the reaction Ru(cymene)(chd)* + O* → Ru(cyclo[C(C(CH3)2)CHCHC(CH3)CHCH])(chd)* + OH* on Ru(10-11), chd: 1,3-cyclohexadiene, cymene: p-cymene by optB88-vdW//rev-vdW-DF2 (remark: this method puts whole depositions too far uphill) => reaction energy at infinite separation of the adsorbed species -2.25 eV
bimolecular surface reaction of AlH₃Cl and MoCl₃ adsorbates to MoHCl₃ and AlH₂Cl adsorbates on the (110) face of molybdenum by r2SCAN+rVV10//rev-vdW-DF2 (remark: this method puts whole depositions too far uphill; a bond is so stretched that an adsorbate may be little more than its pieces) => reaction energy at infinite separation of the adsorbed species -1.07 eV
OH-terminated amorphous SiO₂ (4.1 OH nm⁻²), reaction [C4H10O3P]* + Mo(CO)6 → [C4H10O3P]Mo(CO)5* + CO at a full inhibitor layer of butylphosphonic acid (bound by BuPO3H2 + OH* → PC4H10O3* + H2O; 3.4 per nm²), less one molecule per cell,, supercell area of 1.45 nm² by HSE06-D3(BJ)//r2SCAN+rVV10 (remark: not checked against measurements; one patch of a glass that a learned potential made; the slab has a lower form) => adsorbed-product state energy with respect to the isolated reactants -0.16 eV
bare W(110), reaction Hf(NMe2)4 → Hf(NMe2)3* + NMe2* (Hf(NMe2)4 = tetrakis(dimethylamido)hafnium) at a full inhibitor layer of diethyl sulfide (bound by Et2S → C2H5S* + C2H5*; 2.7 per nm²), less one molecule per cell,, 1.48 nm² cell by optB88-vdW//r2SCAN+rVV10 (remark: not checked against measurements; the inhibitors move aside, over an unknown barrier) => adsorbed-product state energy with respect to the isolated reactants -0.47 eV